Simulation summary

Compound	Space group	System	Theory	Remark	Result
CrMnAlSb	#4	-	optB88-vdW	doubtful: it includes the strain energy of another functional's geometry	formation energy per atom 0.22 eV per atom
Hf4CN3	#221	neutral Hf monovacancy (V_Hf) (next to 6 N), 32-atom cell	GGA-PBEsol	-	density of states within about 0.4 eV of the Fermi energy 0.215 states/eV per atom